First-principles data

Within r2SCAN, Si_Pd in TiPdGe (P31m, trigonal) (1 in 9) is found to have a lattice constant a of 6.523 Å, a c of 3.791 Å, an average distance from the dopant site to its 4 nearest neighbors of 2.566 Å and a relative change in mean atomic volume of -0.158 %. Within HSE06, Sb_Ta in tantalum(V) oxide (Pmmn, orthorhombic) (25% Sb) is found to have a lattice constant a of 3.840 Å, a cell parameter along the b axis of 12.99 Å, a c of 3.834 Å, an average distance from the dopant site to its 6 nearest neighbors of 1.973 Å and a relative change in mean atomic volume of -0.740 %. Within r2SCAN, Hf2ZrInC (P4/mmm, tetragonal) is found to have a lattice constant a of 4.492 Å and a c of 4.584 Å. Ga_Ni in nickel(II) diselenite (C2/c, monoclinic) (1 in 4) was studied in r2SCAN, where its lattice constant a equals 7.936 Å, its cell parameter along the b axis equals 10.32 Å, its c equals 5.827 Å, its average distance from the dopant site to its 6 nearest neighbors equals 1.995 Å and its relative change in mean atomic volume equals -0.252 %. Within r2SCAN, Sn_Ga in GaAl2BN4 (I-4, tetragonal) (1 in 5) (remark: doubtful: the k-mesh, or the interpolation on it, may be too coarse) is found to have a lattice constant a of 4.256 Å, a c of 8.445 Å, an average distance from the dopant site to its 4 nearest neighbors of 2.074 Å and a relative change in mean atomic volume of 2.080 %. WSSe (P-6m2, hexagonal) was studied in r2SCAN+D3(BJ), where its lattice constant a equals 3.231 Å, its c equals 12.74 Å, its calculated density equals 8.501 g cm⁻³, its mean nearest-neighbor separation equals 2.469 Å and its mean bond length at the Se site for 3-fold coordination equals 2.518 Å. Within PBEsol, Fe2PdNi (I4/mmm, tetragonal) is found to have a lattice constant a of 3.615 Å, a c of 7.354 Å, a calculated density of 9.566 g cm⁻³, a mean nearest-neighbor separation of 2.556 Å and a smallest interatomic separation of 2.556 Å. In2Ga2Al3N7 (Cm, monoclinic) was studied in HSE06, where its lattice constant a equals 23.17 Å, its cell parameter along the b axis equals 3.228 Å and its c equals 4.579 Å. Within r2SCAN, IrPdNi2Si2 (P4mm, tetragonal) is found to have a lattice constant a of 3.496 Å, a c of 6.055 Å, a calculated density of 10.60 g cm⁻³, a mean nearest-neighbor separation of 2.325 Å and a mean bond length at the Ni site for 8-fold coordination of 2.388 Å. P_Te in zincblende mercuric telluride (1 in 16) was studied in r2SCAN, where its lattice constant a equals 6.525 Å, its average distance from the dopant site to its 4 nearest neighbors equals 2.485 Å and its relative change in mean atomic volume equals -2.480 %. Fe_Si in ZrNi2Si2 (I4/mmm, tetragonal) (1 in 10) was studied in PBEsol, where its lattice constant a equals 3.708 Å, its c equals 9.733 Å, its average distance from the dopant site to its 5 nearest neighbors equals 2.299 Å and its relative change in mean atomic volume equals -0.187 %. Within r2SCAN+rVV10, TiMoS2Se2 (Pm, monoclinic) is found to have a lattice constant a of 5.737 Å, a cell parameter along the b axis of 3.315 Å, a c of 12.65 Å and a cell angle beta (conventional cell) of 90.66 °.